First-principles data

Ge₂ZnO₂BrCl [P1̄] by r2SCAN+rVV10 => ρ_calc 4.686 g cm⁻³, average nearest-neighbor distance ⟨d_NN⟩ 2.136 Å, unit-cell edge length a 6.101 Å, b-axis length 6.672 Å, lattice parameter c 6.905 Å, mean Cl–neighbor distance (2 nearest neighbors) 2.440 Å